First-principles data

According to r²SCAN, the (100) surface of Sc2TiO5 (Cmc21) (ending in Sc2TiO5 over Sc2TiO5) has an occupied surface-state level above the bulk VBM of 0.38 eV and a half the trace of the surface stress tensor (tensile positive) of 1.9 N/m.